DFT results

Q: What does r2SCAN+rVV10 give for Hg3AgAs2Cl3 (C2/c, monoclinic)?
A: The electrons per atom (filled shells, As 4p) is 3.8, the electrons per atom (filled shells, Cl 3p) is 5.7 and the band centre from the valence band top (filled shells, Cl 3p) is -2.24 eV.

Task: estimate the r2SCAN+rVV10 result for Na3CeSb2Te6 (C2/m).
Answer: electrons per atom (filled shells, Ce 5d) 1.8, electrons per atom (filled shells, Ce 4f) 1.2, band centre from the valence band top (filled shells, Ce 4f) -0.13 eV, electrons per atom (filled shells, Sb 5s) 2.0, band centre from the valence band top (filled shells, Sb 5s) -8.85 eV and electrons per atom (filled shells, Sb 5p) 2.6

Q: What does DFT-r2SCAN give for YClF2 (Cmcm, orthorhombic)?
A: The electrons per atom (filled shells, Y 4d) is 1.0, the band centre from the valence band top (filled shells, Y 4d) is -3.68 eV, the electrons per atom (filled shells, Cl 3p) is 5.5, the band centre from the valence band top (filled shells, Cl 3p) is -1.30 eV, the electrons per atom (filled shells, F 2p) is 5.6 and the band centre from the valence band top (filled shells, F 2p) is -3.76 eV.

Task: estimate the DFT-r2SCAN result for AgGaO2 (Pna21).
Answer: electrons per atom (filled shells, Ag 4d) 9.9, band centre from the valence band top (filled shells, Ag 4d) -1.54 eV, electrons per atom (filled shells, Ga 4s) 0.5, band centre from the valence band top (filled shells, Ga 4s) -6.30 eV, electrons per atom (filled shells, Ga 4p) 0.8 and band centre from the valence band top (filled shells, Ga 4p) -4.05 eV